[hybrid DFT (HSE06)] Ga dangling bond (backed by two As and one O) with added OH near the interface of Al2O3 on Ga-terminated GaAs(001), depth 0.5 Å in GaAs from interface 2, between its lower cation-terminated (001) face and Al₂O₃ (remark: one site in one model; the site was built around H, so may be tight; a lower structure may be missing; not checked against measurements): OH binding energy (positive = bound) vs. the free radical, charge state 0 before and after = 4.17 eV, energy released on binding a free OH radical, E_F at the VBM of GaAs = 3.31 eV, OH binding energy vs. the free radical, positive when bound, E_F at GaAs mid-gap = 3.93 eV, E_b (positive = bound) vs. free OH radical, E_F = E_CBM of GaAs = 3.97 eV
[hybrid DFT (HSE06)] Ge dangling bond (backed by two Ge and one Si) with added OH near the interface of SiO2 on relaxed Si0.25Ge0.75(001), within Si₀.₂₅Ge₀.₇₅, 0.5 Å from interface no. 2 (remark: one site in one model; the site was built around H, so may be tight; a lower structure may be missing; not checked against measurements): OH binding energy (positive = bound) vs. the free radical, charge state 0 before and after = 3.73 eV, energy released on binding a free OH radical, E_F at the VBM of Si₀.₂₅Ge₀.₇₅ = 3.73 eV, OH binding energy vs. the free radical, positive when bound, E_F at Si₀.₂₅Ge₀.₇₅ mid-gap = 3.33 eV, E_b (positive = bound) vs. free OH radical, E_F = E_CBM of Si₀.₂₅Ge₀.₇₅ = 2.92 eV
[DFT (r2SCAN)] Ge dangling bond (backed by two Si and one Ge) with added OH near the interface of SiO2 on relaxed Si0.75Ge0.25(001), within Si₀.₇₅Ge₀.₂₅, 0.9 Å from interface no. 1 (remark: one site in one model; the site was built around H, so may be tight; a lower structure may be missing; not checked against measurements): OH binding energy (positive = bound) vs. the free radical, charge state 0 before and after = 3.99 eV, energy released on binding a free OH radical, E_F at the VBM of Si₀.₇₅Ge₀.₂₅ = 3.99 eV, OH binding energy vs. the free radical, positive when bound, E_F at Si₀.₇₅Ge₀.₂₅ mid-gap = 3.91 eV, E_b (positive = bound) vs. free OH radical, E_F = E_CBM of Si₀.₇₅Ge₀.₂₅ = 3.58 eV
[HISS] N vacancy with added OH near the interface of Al2O3 on GaN(0001), at a depth of 1.5 Å in GaN, measured from interface 1 between its Ga face (0001) and Al₂O₃ (remark: one site in one model; the defect moves or rebonds away from this site; includes a wider rearrangement of the stack; a lower state of another sort isn't counted; the passivant doesn't stay bonded at the defect; not checked against measurements): energy released on binding a free OH radical, E_F at the VBM of GaN = 1.71 eV